Simulation summary

SrPtZn in #62 by AM05 => formation energy -0.61 eV atom⁻¹
VRuTe3 in #148 by PET-OMat-S (machine-learned potential) => formation energy -0.22 eV atom⁻¹
BeCd4SeS4 in #1 by GGA-PBEsol => formation energy -0.67 eV atom⁻¹
FrScSe2 in P63/mmc by r2SCAN+D3(BJ)+SOC (remark: doubtful: it includes the strain energy of another functional's geometry) => formation energy -1.82 eV atom⁻¹
Ca2BiF in #129 by HSE => formation energy -2.08 eV atom⁻¹
Ti2VSi2 in #127 by PET-OMat-S (machine-learned potential) => formation energy -0.71 eV atom⁻¹
cobalt monosilicide in #14 by MACE-MPA-0 (machine-learned potential) => formation energy -0.55 eV atom⁻¹ [experiment: CoSi (P213): formation enthalpy = -95.9 kJ/mol (298 K)]
Mg4Ag5AuInHg in P2/m by r²SCAN => formation energy -0.20 eV atom⁻¹
BaSn2O3 in #29 by GGA-PBEsol => formation energy -1.85 eV atom⁻¹
Cd3HgZn6S10 in Pm by GGA-PBEsol => formation energy -0.66 eV atom⁻¹
AgInSn in F-43m by r²SCAN => formation energy 0.02 eV atom⁻¹
Nb4Mn4Ru4Al3Ga in P-43m by MACE-MPA-0 (machine-learned potential) => formation energy -0.41 eV atom⁻¹